Simulation summary

r²SCAN+D3(BJ) predicts that a two-dimensional structure of Cu2MoBr6 [R-3, rhombohedral] (number of layers: 1) has a DOS within ~0.2 eV of EF of 0.668 states/eV per atom, a DOS spin polarization near EF of 98.47 % and a largest local magnetic moment (spin contribution) of 2.037 μ_B.